First-principles data

With r2SCAN+rVV10, we obtain for BaTi8S16 in P-3m1, No. 164 a single-layer strain on separation from the parent crystal of 0.0 %, an interlayer spacing in the crystal of 13.41 Å and a d_min (interlayer, atom to atom) of 3.51 Å.

Calculations on Ca2RhAl in R3m with r2SCAN+rVV10 yield a single-layer strain on separation from the parent crystal of 1.5 %, an interlayer spacing in the crystal of 7.51 Å and a d_min (interlayer, atom to atom) of 4.24 Å.

With r2SCAN+rVV10, we obtain for SrZn in P6_3/mmc, No. 194 a single-layer strain on separation from the parent crystal of 0.5 %, an interlayer spacing in the crystal of 7.87 Å and a d_min (interlayer, atom to atom) of 4.57 Å.

With r2SCAN+rVV10, we obtain for Ta3SeI7 in P6_3mc, No. 186 a single-layer strain on separation from the parent crystal of 0.0 %, an interlayer spacing in the crystal of 6.84 Å and a d_min (interlayer, atom to atom) of 3.82 Å.

With r2SCAN+rVV10, we obtain for ZrNbSe4 in P2/m, No. 10 a single-layer strain on separation from the parent crystal of 0.0 %, an interlayer spacing in the crystal of 6.21 Å and a d_min (interlayer, atom to atom) of 3.60 Å.

Calculations on BaSrCuAl in R3m, No. 160 with r2SCAN+rVV10 yield a single-layer strain on separation from the parent crystal of 2.5 %, an interlayer spacing in the crystal of 8.43 Å and a d_min (interlayer, atom to atom) of 4.76 Å.

Calculations on TiTaTe4 in P2/m, No. 10 with r2SCAN+rVV10 yield a single-layer strain on separation from the parent crystal of -0.2 %, an interlayer spacing in the crystal of 6.77 Å and a d_min (interlayer, atom to atom) of 3.92 Å.

With r2SCAN+rVV10, we obtain for Cd(OH)Cl in P63mc a single-layer strain on separation from the parent crystal of -0.8 %, an interlayer spacing in the crystal of 5.04 Å and a d_min (interlayer, atom to atom) of 2.65 Å.

Calculations on Ca2Cu3 in P-3m1, No. 164 with r2SCAN+rVV10 yield a single-layer strain on separation from the parent crystal of 0.3 %, an interlayer spacing in the crystal of 8.01 Å and a d_min (interlayer, atom to atom) of 4.09 Å.

With r2SCAN+rVV10, we obtain for TaVTe4 in P2/m, No. 10 a single-layer strain on separation from the parent crystal of 0.0 %, an interlayer spacing in the crystal of 7.01 Å and a d_min (interlayer, atom to atom) of 4.06 Å.

With r2SCAN+rVV10, we obtain for LiC3O3N3H3Cl in R3m, No. 160 a single-layer strain on separation from the parent crystal of 0.8 %, an interlayer spacing in the crystal of 3.07 Å and a d_min (interlayer, atom to atom) of 2.08 Å.

Calculations on Cu2As2Se5 in C2/m, No. 12 with r2SCAN+rVV10 yield a single-layer strain on separation from the parent crystal of -0.2 %, an interlayer spacing in the crystal of 9.15 Å and a d_min (interlayer, atom to atom) of 3.69 Å.

Calculations on CaHBr in P4/nmm, No. 129 with r2SCAN+rVV10 yield a single-layer strain on separation from the parent crystal of -1.1 %, an interlayer spacing in the crystal of 7.87 Å and a d_min (interlayer, atom to atom) of 3.81 Å.

With r2SCAN+rVV10, we obtain for Co2AsTe2 in P6_3/mmc, No. 194 a single-layer strain on separation from the parent crystal of -1.7 %, an interlayer spacing in the crystal of 8.16 Å and a d_min (interlayer, atom to atom) of 3.70 Å.

With r2SCAN+rVV10, we obtain for Y3SeBr7 in P3m1, No. 156 a single-layer strain on separation from the parent crystal of 0.3 %, an interlayer spacing in the crystal of 6.30 Å and a d_min (interlayer, atom to atom) of 3.90 Å.

Calculations on Nb2Se in P4/nmm, No. 129 with r2SCAN+rVV10 yield a single-layer strain on separation from the parent crystal of -0.2 %, an interlayer spacing in the crystal of 9.93 Å and a d_min (interlayer, atom to atom) of 3.66 Å.